Simulation summary

At the DFT (PBE) level, Ca3ZnO4 [No. 44] shows an enthalpy of formation of -2.5 eV/atom.